the reaction Ni(acac)* + H* → Ni* + Hacac* on Si-terminated NiSi2(111) (Hacac: acetylacetone (enol), acac: acetylacetonate) was studied in rev-vdW-DF2 (remark: this method missed its lab check; the barrier may be far too high, as the path may not begin at the reactant's lowest pose; only an estimate, as no saddle converged), where its activation barrier with respect to the separately adsorbed reactants equals 1.62 eV.